Calculated properties

formula & space group & system & method & remark & MLIP activation barrier E_a for dissociation of adsorbed CO2 at MLIP-optimized geometries [eV] & transition-state energy E_TS for dissociative adsorption of CO2 (ML force field for both relaxation and energies) [eV] & MLIP energy of adjacent coadsorbed CO2 fragments (MLIP-relaxed structures) [eV] \\
\hline
InPt2Li2 (0001) & R-3m & - & PET-MAD, on structures that it relaxed and DFT didn't & on (0001), C next to Pt, O to In and Li & 1.00 & -0.78 & -1.73 \\
MnPd2 & Pnma & (013) surface & PET-MAD, on structures that it relaxed and DFT didn't & on (013), nearest to Mn & 0.56 & -1.28 & -2.53 \\